PBEsol on r2SCAN+rVV10 geometries run on unsupported (111) nanosheet comprising 5 cationic layers of orthorhombic Pca21-HfO2, P ∥ c, 1 H2O(ads) per face, 45 Å² cell (remark: not checked against measurements) finished: total energy of the corresponding bulk phase relative to the bulk m-phase (P21/c) = 60.0 meV per cation
PBEsol on r2SCAN+rVV10 geometries run on a free-standing (100) film of 8 cation layers cut from tetragonal (P42/nmc) ZrO2, indexed on a 3.6 × 3.6 × 5.2 Å cell, with 3 × (O added as a peroxide) on each face per 37 Å² cell (remark: not checked against measurements) finished: total energy of the corresponding bulk phase relative to the bulk m-phase (P21/c) = 78.7 meV per cation
LDA on r2SCAN+rVV10 geometries run on free-standing (101) slab of tetragonal (P42/nmc) Hf0.5Zr0.5O2 with 5 cation layers, Miller indices referred to a 3.6 × 3.6 × 5.2 Å cell, alternating Hf and Zr planes, 4 O adsorbed as peroxide per 45 Å² cell on each surface (remark: not checked against measurements) finished: total energy of the corresponding bulk phase relative to the bulk m-phase (P21/c) = 84.7 meV per cation